Ni on Al's site in rhombohedral LaAlO3 (R-3c) (net spin 0 μB at charge +1 and 1 μB at charge 0) was studied in HSE, where its mass-weighted displacement ΔQ between the charge states (+1/0) equals 2.29 amu^½ Å and its largest displacement of an atom between the charge states (+1/0) equals 0.16 Å.
a single interstitial Mg atom in a-Pd80Si20 (atom relaxed after insertion at the largest voids, unweighted mean over sites) was studied in PBEsol on r2SCAN geometries (remark: the same calculation in r2SCAN missed its lab check; a learned potential made the glass; other atoms move most in some hops; single hops understate the barrier to diffusion), where its barrier of the easiest single hop equals 1.00 eV.
Within HISS, the vacancy–Hf complex (V_Ga–Hf_In) in IGZO (P2/m) (ordered-cation cell, In site, coordination number 6 (O), d_avg = 2.19 Å, M = 1 μB (q = +1), M = 2 μB (q = 0), metastable at q = +1) (remark: may be a broken-symmetry spin state; one charge is never the lowest (negative U); such values missed their lab check) is found to have a relaxation energy (charge +1, from the geometry of charge 0) of 1.15 eV, a Huang Rhys factor (charge +1, from the geometry of charge 0) of 36, an effective phonon energy (charge +1, along the +1/0 configuration coordinate) of 28 meV, a relaxation energy (charge 0, from the geometry of charge +1) of 1.37 eV, a Huang Rhys factor (charge 0, from the geometry of charge +1) of 39 and an effective phonon energy (charge 0, along the +1/0 configuration coordinate) of 31 meV.
Within PBEsol ΔSCF on r2SCAN+rVV10 geometries, a surface Si atom (bonded to 2 Si, and to N and Co of the adsorbate; 1.5 Å below the adsorbate-free surface's top heavy atom) beside reacted Co(CO)3(NO) (turned into C3HCoNO4 (with H from the slab, on Si)) on Si(100)-(2×1), with one OH and one H on each dimer, and every OH on the same side of the row (coverage 0.85 per nm²) (remark: its lab check passed, but had no case like this; the surface is metastable, as it has a lower form; other products may be lower) is found to have a core-level Si 2p3/2 binding energy (from the vacuum level of the adsorbate-free surface, calibrated to one measured line) of 104.56 eV and a core-level Si 2p3/2 binding-energy shift (relative to the substrate's own line) of 0.85 eV.
rutile TiO2 with 1 Zn for Ti and 1 interstitial Zn in 8 formula units (lowest arrangement found, stress-free, space group P1, the ideal rutile cell's axes a ≤ b) was studied in r2SCAN+rVV10 (remark: not checked against measurements; functionals give different forms of the rutile cell; functionals disagree on whether it's polar; undoped rutile TiO2 comes out much too soft; includes local shifts around the defects), where its mean polar displacement of Ti along a equals 0.051 Å, its mean polar displacement of Ti along b equals 0.025 Å and its mean polar displacement of Ti along c equals 0.021 Å.
the 180° domain wall on (010) in polar orthorhombic (Pca21) Hf0.964Si0.036O2 (tetragonal pattern flipped at the wall, polar layers unshifted, local structure as in the Pbca phase, one random solid-solution snapshot, N = 168 sites) was studied in LDA on r2SCAN+rVV10 geometries (remark: not checked against measurements), where its wall energy equals -31 mJ/m² and its mean barrier for the wall to move one step, held flat (with oxygen staying in its cation tetrahedron) equals 489 mJ/m².
Within optB88-vdW, WS2 (P63/mmc) (2H polytype, in shear on (10-10) along [-12-10], other stresses relaxed) is found to have a true shear stress (at 1.4% shear strain) of 1.24 GPa, a true shear stress (at 3.5% shear strain) of 3.07 GPa, a true shear stress (at 7% shear strain) of 5.93 GPa and a true shear stress (at 10.5% shear strain) of 8.37 GPa.
S on O's site next to Ta on Hf's site in monoclinic HfO2 (P21/c) (charge -1, spin 1, on the O site with 3 Hf at a mean 2.08 Å, about C1 symmetry, nucleus: Ta with 6 O at 2.14 to 2.24 Å and 1 S at 2.33 Å, part of the defect and with the most spin) was studied in HSE (remark: transition-metal guests' couplings missed their lab check; the orbital term is left out, and may be large; the isotropic part lacks core polarization; in a test radical the isotropic part was over 25% off the all-electron value), where its axial ¹⁸¹Ta hyperfine coupling b (A∥ = a + 2b) equals 20.7 MHz.